First-principles data

According to r2SCAN meta-GGA, a (100)-oriented film of Ti₂Hf (approx. thickness: 7 Å, orientation: {111} (parent cubic basis)) has a work function of 4.6 eV.

According to SevenNet-0+D3(BJ) (machine-learned potential), SnHfO₄ (100) (No. 65) (10.3 Å thin film) has a surface formation energy of 1.2 J/m^2.